When Cs2IrCl4Br2 [I4/mmm] is calculated with r2SCAN, the a is 7.569 Å, the unit-cell edge length c is 9.906 Å, the ρ is 4.445 g cm⁻³, the mean nearest-neighbour distance is 2.666 Å and the minimum nearest-neighbour distance is 2.347 Å.

When the Ca₂MgWN₄(110) surface [Pmn2₁, No. 31] (9.5 Å film) is calculated with HSE06, the calculated band gap is 2.87 eV.

When the (100) surface of Pd4Au3Al [I4/mmm] (10.2 Å film) is calculated with WC, the near-Fermi-level density of states (DOS, window half-width ≈ 0.2 eV) is 0.319 states/eV per atom.

We ran SOGGA on a neutral interstitial hydrogen atom in MnAlB [C2/m, No. 12] (36-atom cell, from the pure elements) (remark: doubtful: it includes the strain energy of another functional's geometry) and found that its E_form is 0.23 eV.

We ran AM05 on a neutral nickel vacancy in TiCo₂NiSi₅ [P3m1, No. 156] (36-atom cell, from the pure elements) (remark: doubtful: it includes the strain energy of another functional's geometry) and found that its E_form is 2.81 eV.

When a neutral Ca interstitial in BaCaGa [P4/nmm] (24-atom cell) is calculated with LDA, the near-Fermi-level density of states (DOS, window half-width ≈ 0.4 eV) is 1.007 states/eV per atom.

When an aluminum-on-zinc substitution (site 2 of 2) in Cd₂ZnTe₃ [P1, No. 1] (1 in 4) is calculated with PBEsol, the substitutional energy is 0.86 eV.

When the (001) surface of LaYBi [I4/mmm] (8.9 Å film) is calculated with HSE06, the calculated band gap is 0.00 eV.

When a neutral iodine vacancy in Mo₃Se₃I [R-3, No. 148] (28-atom cell) is calculated with HSEsol, the near-Fermi-level density of states (DOS, window half-width ≈ 0.4 eV) is 0.360 states/eV per atom.

When Au₈SiGeO₈ [P-4, No. 81] is calculated with PBEsol, the isotropic aggregate VP is 3.012 km s⁻¹ and the S-wave velocity of the polycrystalline material is 0.896 km s⁻¹.

We ran r2SCAN on the (001) surface of Ti4O5 [I4/m] (4.1 Å film) and found that its surface energy is 0.99 J/m^2.

When the Mg₃MoN₄(001) surface [C2/m, No. 12] (12.1 Å film) is calculated with HSE06, the mean nearest-neighbour distance is 1.930 Å, the film thickness measured between the outermost atomic centers is 9.773 Å and the minimum nearest-neighbour distance is 1.842 Å.

When Na₂IrO₄ [C2/m, No. 12] is calculated with PBEsol, the atomic volume is 12.0 Å³ per atom.

When MgHgPb₂P₄ [I-4, No. 82] is calculated with HSE06, the mh* (harmonic average over directions) is 0.076 m₀.

We ran r2SCAN on a two-dimensional structure of Sn₂S₃Se [Cm, No. 8] (2 layers) (remark: doubtful) and found that its ionization potential is 6.77 eV.

We ran PBEsol on W₂Si [P-31m, No. 162] and found that its formation energy from the elements is 0.56 eV atom⁻¹.

When a copper-on-palladium substitution (11-fold site) in Pd₂P [P31m, No. 157] (1 in 18) is calculated with WC (remark: doubtful: it includes the strain energy of another functional's geometry), the substitutional energy is 0.89 eV.

When Sr2GeSe4 [Ama2] is calculated with r2SCAN, the formation energy from the elements is -1.51 eV atom⁻¹.

We ran r2SCAN on V₅S₄ [I4/m, No. 87] and found that its near-Fermi-level density of states (DOS, window half-width ≈ 0.4 eV) is 0.594 states/eV per atom.

We ran AM05 on a neutral Ge-on-Hf antisite in Hf2NbGe [P4/mmm] (32-atom cell, from the pure elements) (remark: doubtful: it includes the strain energy of another functional's geometry) and found that its E_form is 0.86 eV.

We ran HSE06 on a gold-on-niobium substitution in A15 triniobium germanide (1 in 24) and found that its substitutional energy is -0.15 eV.

We ran r2SCAN+rVV10 on a zinc-on-gallium substitution in Fe₄CoGa [P4/mmm, No. 123] (1 in 4) and found that its substitutional energy is 0.32 eV.

We ran PBEsol on a neutral Pd vacancy in Y2Pd2Al [P4/mbm] (30-atom cell, from the pure elements) and found that its E_form is 1.60 eV.

When a cobalt-on-germanium substitution in L12 Mn₃Ge (1 in 8) is calculated with r2SCAN, the a is 3.793 Å, the average distance from the dopant site to its 12 nearest neighbors is 2.637 Å and the change in average atomic volume is 0.948 %.